Computed values

interstitial hydrogen close to the interface of m-ZrO2(001) with amorphous SiO2, 6.3 Å from interface 1 in a-SiO2, bonded to 1 O for q = +1 and to 1 Si for q = -1 by HISS (remark: one site in one model; a metastable level in HSE06; the same calculation in HSE06 missed its lab check) => thermodynamic transition level ε(+1/0) referenced to the valence band maximum of monoclinic ZrO2 5.19 eV